| Formula | Space group | Case | Theory | Result |
|---|---|---|---|---|
| CrVO4-type indium vanadate | - | - | SCAN+rVV10 | E$_{f}$ -2.3 eV/atom |
| Ta$_{2}$AuAl | Cmm2, #35 | at the lattice parameters of Ta$_{2}$AuZn | rev-vdW-DF2 | D(E) averaged from about 0.2 eV below to about 0.2 eV above E$_{F}$ 0.515 states/eV per atom; average electron speed at the Fermi level 4.016 10⁵ m/s |
| Sr$_{2}$Ca$_{2}$As$_{2}$S | I4/mmm, #139 | - | HSE06 | calculated band-gap energy 1.4 eV |
| CaLu$_{2}$Ru | P4/mmm, #123 | - | r2SCAN | ρ$_{ab}$ (phonon-limited, 300 K) 12.50 uOhm cm; phonon-induced electrical resistivity in the c direction at 300 K 7.730 uOhm cm; electron-phonon coupling strength λ 0.101; electronic mean free path at T = 300 K 23.00 nm |